tetragonal Ba<sub>2</sub>ZnCu (P4/mmm, tetragonal)
functional: PET-MAD-S 1.6 (machine-learned potential)
elastic constant C44: 13.34 GPa
Poisson's ratio (Hill average): 0.267
longitudinal speed of sound in a polycrystal: 2.870 km/s
transverse speed of sound in a polycrystal: 1.617 km/s
elastic Debye temperature: 169.3 K

tetragonal bismuth oxyselenide (Bi<sub>2</sub>O<sub>2</sub>Se) (I4/mmm, tetragonal), at 10 GPa
functional: PET-OMAD-S (machine-learned potential)
elastic constant C44: 42.14 GPa
Poisson's ratio (Hill average): 0.288
longitudinal speed of sound in a polycrystal: 4.504 km/s
transverse speed of sound in a polycrystal: 2.457 km/s
elastic Debye temperature: 320.2 K
observed: Bi2O2Se (I4/mmm) at ambient pressure: Poisson's ratio = 0.36, longitudinal speed of sound = 3541 m/s, transverse speed of sound = 1637 m/s

tetragonal Sr<sub>3</sub>CaS<sub>4</sub> (P4/mmm, tetragonal)
functional: MACE-MPA-0+D3(BJ) (machine-learned potential)
elastic constant C44: 28.63 GPa
Poisson's ratio (Hill average): 0.228
longitudinal speed of sound in a polycrystal: 5.517 km/s
transverse speed of sound in a polycrystal: 3.274 km/s
elastic Debye temperature: 365.2 K

tetragonal W<sub>4</sub>CuAl<sub>5</sub> (P4/mmm, tetragonal)
functional: PET-OMat-S (machine-learned potential)
elastic constant C44: 60.27 GPa
Poisson's ratio (Hill average): 0.374

tetragonal In<sub>4</sub>PAs<sub>2</sub>Sb (P-4m2, tetragonal)
functional: DFT-LDA
elastic constant C44: 35.50 GPa
Poisson's ratio (Hill average): 0.304
Vickers hardness (empirical estimate): 4.061 GPa
longitudinal speed of sound in a polycrystal: 4.109 km/s
transverse speed of sound in a polycrystal: 2.180 km/s
elastic Debye temperature: 239.0 K

Y3ZrSn2 (P-4m2)
functional: PET-OMAD-S (machine-learned potential)
elastic constant C44: 26.39 GPa
Poisson's ratio (Hill average): 0.285
longitudinal speed of sound in a polycrystal: 4.161 km/s
transverse speed of sound in a polycrystal: 2.281 km/s
elastic Debye temperature: 253.9 K

rhombohedral Na<sub>2</sub>TlBiI<sub>6</sub> (R3, rhombohedral)
functional: PET-OMat-S (machine-learned potential)
elastic constant C44: 5.35 GPa
Poisson's ratio (Hill average): 0.342
longitudinal speed of sound in a polycrystal: 1.958 km/s
transverse speed of sound in a polycrystal: 0.960 km/s
elastic Debye temperature: 91.02 K

rhombohedral AgMg<sub>2</sub>Ga (R3m, rhombohedral)
functional: PET-MAD-S 1.6 (machine-learned potential)
elastic constant C44: 26.46 GPa
Poisson's ratio (Hill average): 0.321
longitudinal speed of sound in a polycrystal: 4.131 km/s
transverse speed of sound in a polycrystal: 2.123 km/s
elastic Debye temperature: 266.1 K